{"compound": "(110)-oriented MoSi2 contact on (001)-oriented silicon, with tellurium substituted for silicon at the interface", "system": "sheet concentration of 0.56×10¹⁴ atoms/cm²", "method": "r2SCAN", "remark": "the reference site may not be converged; an idealized interface; this method failed its lab check", "energy change on moving the impurity from bulk silicon to the interface [eV]": -2.13, "segregation energy from bulk MoSi2 [eV]": -3.10}
{"compound": "La in place of Ti at the interface of TiSi(101) on Si(001)", "system": "1.69×10¹⁴ per cm²", "method": "HSE06", "remark": "another sort of site lies lower; an idealized interface; the same calculation in r2SCAN failed its lab check", "segregation energy from bulk TiSi [eV]": -1.37, "change in n-type Schottky barrier height (doped − undoped) [eV]": -0.13}
{"compound": "B in place of Si at the interface of TaSi2(10-10) on Si(001)", "system": "1.12×10¹⁴ per cm²", "method": "HSE06", "remark": "a nearly equal site gives another shift; the contact is strongly strained; the reference site may not be converged; this method puts another site lower; an idealized interface; the same calculation in r2SCAN failed its lab check", "energy change on moving the impurity from bulk silicon to the interface [eV]": -0.82, "segregation energy from bulk TaSi2 [eV]": -0.74, "partition energy in TaSi2 relative to Si [eV]": -0.08}
{"compound": "Ga in place of Ge at the interface of PtGe2(100) on Ge(001)", "system": "1.55×10¹⁴ per cm²", "method": "r2SCAN", "remark": "the contact is strongly strained; an idealized interface; this method failed its lab check", "energy change on moving the impurity from bulk germanium to the interface [eV]": -0.59, "segregation energy from bulk PtGe2 [eV]": -0.16, "partition energy in PtGe2 relative to Ge [eV]": -0.43}
{"compound": "Cl as an interstitial at the interface of Ge on Si(001)", "system": "0.84×10¹⁴ per cm²", "method": "r2SCAN", "remark": "another sort of site lies lower", "energy change on moving the impurity from bulk silicon to the interface [eV]": -0.03}
{"compound": "substitutional Ge at the SiO2/Si(001) interface, Si site, abrupt interface model", "system": "sheet concentration of 1.69×10¹⁴ atoms/cm²", "method": "r2SCAN", "remark": "an idealized interface; this method failed its lab check", "energy change on moving the impurity from bulk silicon to the interface [eV]": -0.06, "upward shift of the SiO2 band edges relative to silicon caused by the dopant [eV]": -0.02}
{"compound": "tin occupying Ge or Si lattice sites at the interface of Si0.75Ge0.25 on (001)-oriented silicon", "system": "sheet concentration of 1.69×10¹⁴ atoms/cm²", "method": "r2SCAN", "remark": "the alloy is an ordered stand-in", "energy change on moving the impurity from bulk silicon to the interface [eV]": -0.02, "segregation energy from bulk Si0.75Ge0.25 [eV]": -0.01, "partition energy in Si0.75Ge0.25 relative to Si [eV]": -0.02, "change in the band offsets of Si0.75Ge0.25 relative to Si [eV]": 0.00}
{"compound": "substitutional In at the SiO2/Si(110) interface, Si site, abrupt interface model", "system": "sheet concentration of 1.59×10¹⁴ atoms/cm²", "method": "HSE06", "remark": "an idealized interface; this method failed its lab check", "energy change on moving the impurity from bulk silicon to the interface [eV]": -0.21}